linear response in r²SCAN run on rock salt YS [Fm-3m], spin-orbit: if heavy finished: λ_e-ph = 0.71
DFT (r2SCAN) run on Ni4SiB [Pnma] finished: elastic shear modulus = 79 GPa, tensile modulus = 214 GPa
perturbation theory (r²SCAN) run on Ge5Te3SeS [R3m], temperature: 300, bands: hse06, carriers: electrons, doping: 19 finished: electronic contribution to the dielectric constant as entered in AMSET = 30.9
rev-vdW-DF2 run on Au3Cs [R-3m] finished: formation energy from the elements = -0.22 eV/atom
r²SCAN+rVV10, from the Fermi surface run on In7Se2S7 [C2/m] finished: mean plasma frequency = 3.04 eV
Meep, on r²SCAN run on Pb2Sc2Ca4CO [P4/mmm] finished: polarization extinction ratio (PER) of the wire grid at 365 nm = 31.3 dB, optical transmission through the wire-grid polarizer (WGP) at 365 nm = 65 %
DFT (r2SCAN) run on AlInO2 [Pna21] finished: magnetic moment per atom = 0.00 Bohr magnetons per atom
derived from AMSET without the carriers' screening of phonons (r²SCAN's bands fitted to HSE06's, with spin-orbit coupling), and from the phonons' Boltzmann equation (r²SCAN+rVV10) run on In4Se3 [Pnnm], temperature: 300 finished: ZT_max (n-type, T = 600 K, κ_ph scaled from 300 K) = 0.58